Calculated properties

cubic PtSn₂(111) with an orthorhombic RuB₂(100) overlayer / r2SCAN+rVV10 / work of separation (WoS) 1.95 J/m2 / shortest interatomic distance across the interface 2.39 Å / contact potential difference 0.884 eV